First-principles data

crystal; method; zero-point energy correction at the permeation transition state relative to the free gas [eV]
one Xe atom on free-standing graphene with a ten-atom hole (two fused rings) whose 8 rim atoms each carry one H; r2SCAN+rVV10; 0.011
free-standing graphene sheet with one Kr atom on it and a V_6 pore (one missing hexagon) whose 6 edge atoms are replaced by O; r2SCAN+rVV10; 0.019